Simulation summary

crystal & symmetry & system & theory & remark & result \\
\hline
rhombohedral lanthanum aluminum oxide & R$\bar{3}$c, #167 & Sr$_\text{La}$-V$_\text{O}$ complex, charge +1, atom: Sr with 11 O at 2.58 to 2.79 Å and 3 Al at 3.20 to 3.26 Å, part of the defect & r2SCAN ΔSCF & such values missed their lab check, which had only other elements & ΔE$_B$(Sr 3d) relative to Sr_La (q = -1) 0.39 eV; initial-state contribution to the Sr 3d core-level shift relative to substitutional Sr on the La site in charge state -1 0.38 eV; final-state component of the Sr 3d CLS (vs. Sr_La with q = -1) 0.01 eV \\
ordered Hf$_{0.5}$Zr$_{0.5}$O$_2$ & Pc, #7 & N$_\text{O}$-Sr$_\text{Hf}$ complex, polar orthorhombic phase, Hf and Zr in alternate (001) planes, charge -1, on the O site with 2 Hf at 2.12 to 2.24 Å and 2 Zr at 2.15 to 2.26 Å, atom: Sr with 7 O at 2.30 to 2.87 Å and 1 N at 2.53 Å, part of the defect & r2SCAN ΔSCF & such values missed their lab check, which had only other elements & ΔE$_B$(Sr 3d) relative to Sr_Hf (q = -2) 0.61 eV; initial-state contribution to the Sr 3d core-level shift relative to substitutional Sr on the Hf site in charge state -2 0.63 eV; final-state component of the Sr 3d CLS (vs. Sr_Hf with q = -2) -0.02 eV \\
hexagonal La2O3 & P-3m1 & Si on La's site next to Sr on La's site, charge -2, atom: Sr with 7 O at 2.44 to 3.03 Å, part of the defect & r2SCAN ΔSCF & such values missed their lab check, which had only other elements & ΔE$_B$(Sr 3d) relative to Sr_La (q = -1) 0.30 eV; initial-state contribution to the Sr 3d core-level shift relative to substitutional Sr on the La site in charge state -1 0.28 eV; final-state component of the Sr 3d CLS (vs. Sr_La with q = -1) 0.02 eV \\
monoclinic hafnium dioxide & P2$_1$/c, #14 & Ba$_\text{Hf}$-Sr$_\text{Hf}$ complex, charge -2, on the O site with 3 Hf at 2.04 to 2.14 Å, atom: Sr with 7 O at 2.27 to 2.88 Å, part of the defect & PBEsol ΔSCF on r2SCAN geometries & such values missed their lab check, which had only other elements & ΔE$_B$(Sr 3d) relative to Sr_Hf (q = -2) 0.70 eV \\